According to ωB97M-V/SMD//B3LYP-D4, TS1 for Si-O cleavage of Si(OSiH3)F2-OSiH3 (SiO2 cluster model) by aqueous F⁻ (1 further explicit water, etchant at 1 mol/L, associative path; at this point: Si-F forms) has a Si-O WBO (bond to leaving group) of 0.77, an IAO charge on the central Si atom of 2.07 e, an intrinsic atomic orbital (IAO) charge of the departing oxygen of -1.02 e and a Wiberg bond order (WBO) of the forming silicon–fluorine bond of 0.04. According to ωB97M-V/SMD//B3LYP-D4, the fifth transition state in the aqueous cleavage of the Si-O bond of SiF3-OAl(OH)2(H2O) (a cluster model of a silicate of Al) by HF with H3O⁺ (3 further explicit waters, etchant at 1 mol/L, its parts already together, associative path; at this point: Si-O breaks) has a Si-O WBO (bond to leaving group) of 0.06, an IAO charge on the central Si atom of 2.04 e and an intrinsic atomic orbital (IAO) charge of the departing oxygen of -0.97 e. According to ωB97M-V/SMD//B3LYP-D4, the second transition state in the aqueous cleavage of the Si-O bond of Si(OH)2F-OSiH3 (a cluster model of SiO2) by H3PO4 (1 further explicit water, etchant at 1 mol/L, associative path; at this point: H transfer) has a Si-O WBO (bond to leaving group) of 0.46, an IAO charge on the central Si atom of 1.93 e and an intrinsic atomic orbital (IAO) charge of the departing oxygen of -0.93 e. At the ωB97M-V/SMD//B3LYP-D4 level, SiF3–OAl(OH)2(H2O) in aqueous solution (before any attack on the bond shown by the dash) shows a Si-O WBO (bond to leaving group) of 0.89, an IAO charge on the central Si atom of 2.13 e, an intrinsic atomic orbital (IAO) charge of the departing oxygen of -1.06 e, a HOMO level of -11.060 eV and a LUMO energy level (E_LUMO, potentially a diffuse state) of 0.412 eV. At the ωB97M-V/SMD//B3LYP-D4 level, the third transition state in the aqueous cleavage of the Si-O bond of Si(OH)F2-OSi(OH)3 (a cluster model of SiO2) by two HF (3 further explicit waters, etchant at 1 mol/L, its parts already together, associative path; at this point: Si-F forms and H transfer) shows a Si-O WBO (bond to leaving group) of 0.64, an IAO charge on the central Si atom of 2.01 e, an intrinsic atomic orbital (IAO) charge of the departing oxygen of -1.03 e and a Wiberg bond order (WBO) of the forming silicon–fluorine bond of 0.11. At the ωB97M-V/SMD//B3LYP-D4 level, the first transition state in the aqueous cleavage of the Si-O bond of SiF3-OGa(OH)2(H2O) (a cluster model of a silicate of Ga) by water (3 further explicit waters, in pure water, associative path; at this point: Si-O forms and H transfer) shows a Si-O WBO (bond to leaving group) of 0.82, an IAO charge on the central Si atom of 2.00 e, an intrinsic atomic orbital (IAO) charge of the departing oxygen of -1.03 e and a Wiberg bond order (WBO) of the forming silicon–oxygen bond of 0.41. According to ωB97M-V/SMD//B3LYP-D4, the second intermediate in the aqueous cleavage of the Si-O bond of Si(OSiH3)F2-OSiH3 (a cluster model of SiO2) by F⁻ (6 further explicit waters, etchant at 1 mol/L, associative path; at this point: adduct) has a Si-O WBO (bond to leaving group) of 0.55, an IAO charge on the central Si atom of 1.92 e and an intrinsic atomic orbital (IAO) charge of the departing oxygen of -1.01 e. According to ωB97M-V/SMD//B3LYP-D4, the intermediate in the aqueous cleavage of the Si-O bond of SiH(CH3)2-OSiH3 (a cluster model of a silylated oxide or low-k film) by OH⁻ (3 further explicit waters, etchant at 1 mol/L, associative path; at this point: adduct) has a Si-O WBO (bond to leaving group) of 0.40, an IAO charge on the central Si atom of 1.36 e and an intrinsic atomic orbital (IAO) charge of the departing oxygen of -1.02 e. At the ωB97M-V/SMD//B3LYP-D4 level, the third intermediate in the aqueous cleavage of the Si-O bond of SiF3-OTi(OH)3 (a cluster model of a silicate of Ti) by HF2⁻ (3 further explicit waters, etchant at 1 mol/L, associative path; at this point: adduct) shows a Si-O WBO (bond to leaving group) of 0.48, an IAO charge on the central Si atom of 1.99 e and an intrinsic atomic orbital (IAO) charge of the departing oxygen of -0.83 e. At the ωB97M-V/SMD//B3LYP-D4 level, the first intermediate of hydrolysis of the Si-O bond of the SiO2 cluster model SiF3-OSi(OH)3 in water (6 further explicit waters, in pure water, associative path; at this point: adduct) shows a Si-O WBO (bond to leaving group) of 0.70, an IAO charge on the central Si atom of 2.03 e and an intrinsic atomic orbital (IAO) charge of the departing oxygen of -1.03 e. At the ωB97M-V/SMD//B3LYP-D4 level, the second transition state in the aqueous cleavage of the Si-O bond of SiH(CH3)2-OSiH3 (a cluster model of a silylated oxide or low-k film) by F⁻ (3 further explicit waters, etchant at 1 mol/L, associative path; at this point: Si-O breaks) shows a Si-O WBO (bond to leaving group) of 0.07, an IAO charge on the central Si atom of 1.45 e and an intrinsic atomic orbital (IAO) charge of the departing oxygen of -1.05 e. According to ωB97M-V/SMD//B3LYP-D4, the second transition state in the aqueous cleavage of the Si-O bond of Si(OH)2-O in the ring Si(OH)2O(SiH2O)2 (a cluster model of strained SiO2) by HO2⁻ (keeping its O-O bond) (3 further explicit waters, etchant at 1 mol/L, associative path; at this point: Si-O breaks) has a Si-O WBO (bond to leaving group) of 0.23, an IAO charge on the central Si atom of 1.89 e and an intrinsic atomic orbital (IAO) charge of the departing oxygen of -1.06 e.